## Nb2Ti3(0 0 1) surface (space group I4/mmm), 21.8-Å-thick slab
r²SCAN results
γ_surf: 1.72 J m-2

## MoZrN2 (space group Pnma)
GGA-PBEsol results
bulk elastic modulus: 304 GPa

## Pd7B3 (space group P63mc)
LDA results
electronic DOS in a window of about ±0.4 eV centered on the Fermi energy: 0.345 states/eV per atom

## δ-GaSe (space group P63mc), Al substituting for Se (site 3 of 4), 1 in 24
rVV10 results
remark: doubtful: the moment doesn't fit the electron count, so bands are partly filled on this k-mesh
total spin moment per cell: 0.750 Bohr magnetons
maximum site-projected spin moment: 0.112 Bohr magnetons

## NiCo5Mn4 (space group P4/mmm), neutral Ni vacancy defect (VNi), relative to the pure elements, supercell of 40 atoms
r2SCAN+rVV10 results
remark: doubtful: it includes the strain energy of another functional's geometry
formation energy E_f: 2.21 eV

## GaFeMn(1 1 0) surface (space group I4mm), 9.2-Å-thick slab
GGA-PBEsol results
remark: doubtful: the cells may be in different spin or electronic states, so their differences needn't come from the stated change
γ_surf: 2.30 J m-2

## Hg5CdO6 (space group P-1)
rev-vdW-DF2 results
electron effective mass: 0.96 mₑ

## CoLa2MgC (space group P4/mmm), substitutional Si on the C site (SiC), 1/6 substitution
HSE results
substitution energy E_sub: -0.17 eV

## Ta10Ge7 (space group P-31m), (10-10) surface, 13.4 Å film
r2SCAN-L results
electronic DOS in a window of about ±0.2 eV centered on the Fermi energy: 0.578 states/eV per atom

## Ru5Zr4Y(1 1 0) surface (space group P4/mmm), 9.2-Å-thick slab
r²SCAN results
γ_surf: 2.21 J m-2

## AlCoCl6, neutral Co vacancy defect (VCo) in a sheet, 32 atoms per supercell
LDA results
work function φ: 7.42 eV

## TiCu2AgS4 (space group I-42m)
HISS results
electronic DOS in a window of about ±0.4 eV centered on the Fermi energy: 0.552 states/eV per atom

## Au3Sb2, (0001) film, about 8 Å thick, with Pt for the outermost Au
PBEsol+SOC results
electronic DOS in a window of about ±0.2 eV centered on the Fermi energy: 0.549 states/eV per atom

## monoclinic Ga2S3 (space group Cc), Rh substituting for Ga (site 2 of 2), 1 in 12
PET-OMat-S (machine-learned potential) results
substitution energy E_sub: 2.59 eV

## BiInSb2Te6 (space group P1), neutral Te vacancy (site 3 of 6), 30-atom cell, from the pure elements
r2SCAN+D3(BJ) results
formation energy E_f: 1.65 eV

## Zn2Cd5S6Se (space group R3m), neutral Zn vacancy defect (VZn) (next to 1 S and 3 Se), 42 atoms per supercell
HSE results
remark: doubtful: the moment doesn't fit the electron count, so bands are partly filled on this k-mesh
calculated widest band gap in the vicinity of the Fermi level: 1.528 eV
calculated energy gap between occupied and unoccupied states: 0.000 eV
total spin moment per cell: 1 Bohr magnetons
maximum site-projected spin moment: 0.275 Bohr magnetons

## Al2InP2As(10-10) surface (space group P63mc), 6.9-Å-thick slab
HISS results
ionisation energy: 5.58 eV

## SnCrRbSe4 (space group Pm), substitutional In on the Sn site (InSn), 1/4 substitution
TM results
total spin moment per cell: 11.04 Bohr magnetons
maximum site-projected spin moment: 2.945 Bohr magnetons

## ReO2F3 (space group P21/c), substitutional Mo on the Re site (MoRe), 1/8 substitution
r2SCAN+rVV10 results
total spin moment per cell: 1 Bohr magnetons
maximum site-projected spin moment: 0.760 Bohr magnetons

## Cu5Pt6Sb(0 0 1) surface (space group Immm), 11.9-Å-thick slab
r²SCAN results
work function φ: 5.10 eV

## InPt2Y(0 1 0) surface (space group P21/m), 6.5-Å-thick slab
r²SCAN results
remark: doubtful
electronic DOS in a window of about ±0.2 eV centered on the Fermi energy: 0.461 states/eV per atom

## RuMoGe(11-20) surface (space group P-6m2), 6.3-Å-thick slab
HSEsol+SOC results
calculated VBM–CBM gap: 0.00 eV

## VFe4Al3 (space group P4/mmm), neutral V vacancy, 32-atom cell
r²SCAN results
remark: doubtful
electronic DOS in a window of about ±0.4 eV centered on the Fermi energy: 0.792 states/eV per atom
DOS spin polarization near EF: 23.36 %
total spin moment per cell: 5.204 Bohr magnetons
maximum site-projected spin moment: 2.022 Bohr magnetons

## AgAu4Pd4 (space group I4/mmm)
GGA-PBEsol results
electronic DOS in a window of about ±0.2 eV centered on the Fermi energy: 0.622 states/eV per atom
Hill-averaged shear modulus GH: 47.41 GPa
VRH Young's modulus: 130.8 GPa
c11: 268.0 GPa
c12: 118.2 GPa
c13: 159.9 GPa

## Ga4AgIr3La2 (space group P-4m2)
GGA-PBEsol results
electronic DOS in a window of about ±0.4 eV centered on the Fermi energy: 0.692 states/eV per atom

## Ta3TiO6 (space group R-3), neutral H interstitial defect (H_i), 40 atoms per supercell
r²SCAN results
calculated widest band gap in the vicinity of the Fermi level: 0.729 eV
calculated energy gap between occupied and unoccupied states: 0.000 eV

## Al6GaAs6Sb (space group R3m), neutral As vacancy defect (VAs) (site 1 of 6), relative to the pure elements, supercell of 42 atoms
SCAN results
remark: doubtful: it includes the strain energy of another functional's geometry
formation energy E_f: 3.38 eV

## monoclinic BiBaO3 (space group C2/m), substitutional Ti on the Bi site (TiBi) (site 2 of 2), 1/6 substitution
PBEsol+U results
calculated widest band gap in the vicinity of the Fermi level: 0.384 eV
calculated energy gap between occupied and unoccupied states: 0.000 eV

## cubic Laves phase Cr2Ta, substitutional Mn on the Cr site (MnCr), 1/16 substitution
rSCAN results
electronic DOS in a window of about ±0.4 eV centered on the Fermi energy: 1.039 states/eV per atom

## Ba8Sb3AsH4 (space group I4mm)
PET-MAD-S 1.6 (machine-learned potential) results
Hill-averaged shear modulus GH: 20.14 GPa
VRH Young's modulus: 49.87 GPa
maximum phonon frequency at Γ (simulation cell): 882.5 cm-1
E_mix (ref. Ba2SbH and Ba2AsH, both P4/nmm): 5.369 meV per atom
ν (Hill average): 0.238
polycrystalline longitudinal elastic wave velocity vl: 3.386 km s⁻¹

## CoVSrP2 (space group I-4m2), substitutional Ni on the Co site (Ni_Co), 1/5 substitution
r²SCAN results
substitution energy E_sub: -0.45 eV

## V3WSe8 (space group Cm), two-dimensional (2D) nanosheet, 2-layer
rVV10 results
work function φ: 5.58 eV